- rhombohedral AlLiS2 (11-20) surface (space group #160), thickness t = 9.4 Å: SevenNet-0 (machine-learned potential) γ_surf 0.33 J/m^2